Computed values

compound	case	method	remark	ΔEsw from the polar form [meV per 5-atom cell]	switching barrier, reversed → polar form [meV per 5-atom cell]
In₂SeTe₂ quintuple layer of α-In₂Se₃ type (Te-In-Te-In-Se from the top)	coherent polarization reversal at fixed lattice, polar form having its fourfold metal below	DFT (PBEsol)	not checked against measurements; rough, as the gap is nearly or fully closed; the gap closes away from the polar form, so it's sensitive to the k-mesh	46.80	27.56